DFT results

## the aqueous conversion of [La(NH3)(H2O)7]³⁺ (square antiprismatic, singlet) to [La(NH3)(H2O)8]³⁺ (tricapped trigonal prismatic, singlet), balanced by liquid water
r2SCAN-D4/SMD//B3LYP-D4 with no outer waters results
remark: not checked against measurements
Gibbs energy change under standard-state conditions at 25 °C: 0.8 kJ/mol

## aqueous conversion of [Fe(C2H3O2)(H2O)5]²⁺ (octahedral, sextet, ligand bound by 1 carboxyl O) to [Fe(C2H4O2)(OH)(H2O)4]²⁺ (octahedral, sextet, ligand bound by 1 carboxyl O, protonated at carboxyl O), balanced by liquid water; ligand, in any protonation state: acetate
ωB97M-V/SMD//B3LYP-D4 with 12 explicit outer waters and a learned potential's vibrations results
remark: not checked against measurements; unsure by about 10 kJ/mol
Gibbs energy change under standard-state conditions at 25 °C: 7.0 kJ/mol

## aqueous conversion of [FeCl2(OH)(H2O)]⁻ (distorted tetrahedral, quintet) to [FeCl2(OH)]⁻ (trigonal planar, quintet), water gained or lost referenced to the liquid
PBE0-D3(BJ)/SMD//B3LYP-D4 with no outer waters results
remark: not checked against measurements
Gibbs energy change under standard-state conditions at 25 °C: 4.0 kJ/mol

## the aqueous conversion of [Ru(C2H5O7P2)(OH)(H2O)3]⁻ (octahedral, doublet, ligand bound by 2 phosphoryl O, protonated at alcohol O and phosphoryl O) to [Ru(C2H4O7P2)(H2O)3]⁻ (octahedral, doublet, ligand bound by 1 alcohol O and 2 phosphoryl O, protonated at phosphoryl O), balanced by liquid water; ligand, in any protonation state: 1-hydroxyethane-1,1-diphosphonate
LC-ωPBE-D3(BJ)/SMD//B3LYP-D4 with no outer waters results
remark: not checked against measurements
Gibbs energy change under standard-state conditions at 25 °C: 6.0 kJ/mol

## aqueous conversion of [Ge(C3H4O3)(OH)2(H2O)] (trigonal bipyramidal, singlet, ligand bound by 1 alcohol O and 1 carboxyl O) to [Ge(C3H5O3)(OH)3] (tetrahedral, singlet, ligand bound by 1 alcohol O, protonated at carboxyl O), balanced by liquid water; ligand, in any protonation state: L-lactate
r2SCAN-D4/SMD//B3LYP-D4 with no outer waters results
remark: not checked against measurements
Gibbs energy change under standard-state conditions at 25 °C: 9.2 kJ/mol

## aqueous conversion of [Ta(C3H2O4)(C3H3O4)(OH)2(H2O)] (distorted octahedral, singlet, ligand bound by 3 carboxyl O, protonated at carboxyl O) to [Ta(C3H2O4)2(OH)(H2O)] (octahedral, singlet, ligand bound by 4 carboxyl O), balanced by liquid water; ligand, in any protonation state: malonate
LC-ωPBE-D3(BJ)/SMD//B3LYP-D4 with no outer waters results
remark: not checked against measurements
Gibbs energy change under standard-state conditions at 25 °C: -4.2 kJ/mol

## aqueous conversion of [NbOF3(H2O)2] (distorted octahedral, singlet) to [NbOF3(H2O)3] (pentagonal bipyramidal, singlet), water gained or lost referenced to the liquid
PBE0-D3(BJ)/SMD//B3LYP-D4 with no outer waters results
remark: not checked against measurements
Gibbs energy change under standard-state conditions at 25 °C: 31.1 kJ/mol

## the aqueous conversion of [MnCl4(H2O)2]⁻ (octahedral, quintet) to [MnCl4(H2O)]⁻ (square pyramidal, quintet), balanced by liquid water
LC-ωPBE-D3(BJ)/SMD//B3LYP-D4 with no outer waters results
remark: not checked against measurements
Gibbs energy change under standard-state conditions at 25 °C: -6.1 kJ/mol

## aqueous conversion of [Sn(C2H8NO)(OH)(H2O)3]²⁺ (roughly square pyramidal, singlet, ligand bound by 1 alcohol OH, protonated at amine N and coordinated alcohol O) to [Sn(C2H8NO)(OH)(H2O)2]²⁺ (seesaw, singlet, ligand bound by 1 alcohol OH, protonated at amine N and coordinated alcohol O), balanced by liquid water; ligand, in any protonation state: ethanolamine
LC-ωPBE-D3(BJ)/SMD//B3LYP-D4 with no outer waters results
remark: not checked against measurements
Gibbs energy change under standard-state conditions at 25 °C: -2.4 kJ/mol

## aqueous conversion of [B(H3SiO4)(OH)3]⁻ (tetrahedral, singlet, ligand bound by 1 O, protonated at O ×3) to [BO(H3SiO4)(OH)]⁻ (trigonal planar, singlet, ligand bound by 1 O, protonated at O ×3), balanced by liquid water; ligand, in any protonation state: silicate
ωB97M-V/SMD//B3LYP-D4 with no outer waters results
remark: not checked against measurements
Gibbs energy change under standard-state conditions at 25 °C: 12.5 kJ/mol

## the aqueous conversion of [SnCl2(OH)2(H2O)2] (octahedral, singlet) to [SnCl2(OH)2(H2O)] (trigonal bipyramidal, singlet), balanced by liquid water
PBE0-D3(BJ)/SMD//B3LYP-D4 with no outer waters results
remark: not checked against measurements
Gibbs energy change under standard-state conditions at 25 °C: 3.7 kJ/mol

## aqueous conversion of [In(C6H4NO2)(H2O)4]²⁺ (octahedral, singlet, ligand bound by 1 carboxyl O and 1 ring N) to [In(C6H5NO2)(OH)(H2O)4]²⁺ (octahedral, singlet, ligand bound by 1 carboxyl O, protonated at ring N), balanced by liquid water; ligand, in any protonation state: picolinate
r2SCAN-D4/SMD//B3LYP-D4 with no outer waters results
remark: not checked against measurements
Gibbs energy change under standard-state conditions at 25 °C: 19.0 kJ/mol

## the aqueous conversion of [Sn(NH3)2(OH)(H2O)]⁺ (distorted seesaw, singlet) to [Sn(NH3)2(OH)]⁺ (trigonal pyramidal, singlet), balanced by liquid water
LC-ωPBE-D3(BJ)/SMD//B3LYP-D4 with no outer waters results
remark: not checked against measurements
Gibbs energy change under standard-state conditions at 25 °C: -10.0 kJ/mol

## aqueous conversion of [Ni(H2PO4)2(H2O)4] (octahedral, triplet, ligand bound by 2 phosphoryl O, protonated at phosphoryl O ×4) to [Ni(H2PO4)2(H2O)3] (octahedral, triplet, ligand bound by 3 phosphoryl O, protonated at phosphoryl O ×4), balanced by liquid water; ligand, in any protonation state: phosphate
r2SCAN-D4/SMD//B3LYP-D4 with no outer waters results
remark: not checked against measurements
Gibbs energy change under standard-state conditions at 25 °C: 20.2 kJ/mol

## aqueous conversion of [Cd(C2H2N3)(H2O)5]⁺ (octahedral, singlet, ligand bound by 1 ring N) to [Cd(C2H2N3)(H2O)4]⁺ (trigonal bipyramidal, singlet, ligand bound by 1 ring N), balanced by liquid water; ligand, in any protonation state: 1,2,4-triazole
ωB97M-V/SMD//B3LYP-D4 with no outer waters results
remark: not checked against measurements
Gibbs energy change under standard-state conditions at 25 °C: 2.7 kJ/mol

## the aqueous conversion of [Zn(C2H2N3)(H2O)5]⁺ (octahedral, singlet, ligand bound by 1 ring N) to [Zn(C2H3N3)(OH)(H2O)2]⁺ (tetrahedral, singlet, ligand bound by 1 ring N, protonated at ring N), balanced by liquid water; ligand, in any protonation state: 1,2,4-triazole
LC-ωPBE-D3(BJ)/SMD//B3LYP-D4 with no outer waters results
remark: not checked against measurements
Gibbs energy change under standard-state conditions at 25 °C: -13.1 kJ/mol

## aqueous conversion of [WO3(C2H4NO2)(OH)]²⁻ (distorted octahedral, singlet, ligand bound by 1 amine N and 1 carboxyl O) to [WO3(C2H4NO2)(OH)]²⁻ (trigonal bipyramidal, singlet, ligand bound by 1 amine N), ligand, in any protonation state: glycinate
LC-ωPBE-D3(BJ)/SMD//B3LYP-D4 with no outer waters results
remark: not checked against measurements
Gibbs energy change under standard-state conditions at 25 °C: 8.1 kJ/mol

## the aqueous conversion of [Y(C2H3O2)(H2O)6]²⁺ (dodecahedral, singlet, ligand bound by 2 carboxyl O) to [Y(C2H3O2)(H2O)7]²⁺ (square antiprismatic, singlet, ligand bound by 1 carboxyl O), balanced by liquid water; ligand, in any protonation state: acetate
LC-ωPBE-D3(BJ)/SMD//B3LYP-D4 with no outer waters results
remark: not checked against measurements
Gibbs energy change under standard-state conditions at 25 °C: 7.9 kJ/mol

## aqueous conversion of [NiCl3(OH)(H2O)]²⁻ (distorted trigonal bipyramidal, triplet) to [NiCl3(OH)(H2O)2]²⁻ (octahedral, triplet), water gained or lost referenced to the liquid
r2SCAN-D4/SMD//B3LYP-D4 with no outer waters results
remark: not checked against measurements; a species may have a lower form
Gibbs energy change under standard-state conditions at 25 °C: 14.9 kJ/mol

## aqueous conversion of [Ta(H3SiO4)2(OH)3(H2O)] (distorted octahedral, singlet, ligand bound by 2 O, protonated at O ×6) to [TaO(H3SiO4)2(OH)(H2O)2] (octahedral, singlet, ligand bound by 2 O, protonated at O ×6), balanced by liquid water; ligand, in any protonation state: silicate
r2SCAN-D4/SMD//B3LYP-D4 with no outer waters results
remark: not checked against measurements
Gibbs energy change under standard-state conditions at 25 °C: 14.7 kJ/mol

## aqueous conversion of [NiCl2(H2O)4] (octahedral, triplet) to [NiCl2(H2O)3] (square pyramidal, triplet), water gained or lost referenced to the liquid
LC-ωPBE-D3(BJ)/SMD//B3LYP-D4 with no outer waters results
remark: not checked against measurements
Gibbs energy change under standard-state conditions at 25 °C: 10.9 kJ/mol

## the aqueous conversion of [In(C2H7NO)2(H2O)2]³⁺ (distorted octahedral, singlet, ligand bound by 2 alcohol OH and 2 amine N, protonated at coordinated alcohol O ×2) to [In(C2H7NO)2(H2O)3]³⁺ (octahedral, singlet, ligand bound by 1 alcohol OH and 2 amine N, protonated at alcohol O and coordinated alcohol O), balanced by liquid water; ligand, in any protonation state: ethanolamine
r2SCAN-D4/SMD//B3LYP-D4 with no outer waters results
remark: not checked against measurements
Gibbs energy change under standard-state conditions at 25 °C: 5.8 kJ/mol

## the aqueous conversion of [Ga(C2H6O2)(H2O)4]³⁺ (octahedral, singlet, ligand bound by 2 alcohol OH, protonated at coordinated alcohol O ×2) to [Ga(C2H6O2)(H2O)5]³⁺ (octahedral, singlet, ligand bound by 1 alcohol OH, protonated at alcohol O and coordinated alcohol O), balanced by liquid water; ligand, in any protonation state: ethylene glycol
ωB97M-V/SMD//B3LYP-D4 with 12 explicit outer waters and a learned potential's vibrations results
remark: not checked against measurements; unsure by about 10 kJ/mol
Gibbs energy change under standard-state conditions at 25 °C: 12.0 kJ/mol

## aqueous conversion of [Hf(C2H2O3)(OH)2(H2O)3] (pentagonal bipyramidal, singlet, ligand bound by 1 alcohol O and 1 carboxyl O) to [Hf(C2H3O3)(OH)3(H2O)] (octahedral, singlet, ligand bound by 1 alcohol OH and 1 carboxyl O, protonated at coordinated alcohol O), balanced by liquid water; ligand, in any protonation state: glycolate
LC-ωPBE-D3(BJ)/SMD//B3LYP-D4 with no outer waters results
remark: not checked against measurements
Gibbs energy change under standard-state conditions at 25 °C: -19.0 kJ/mol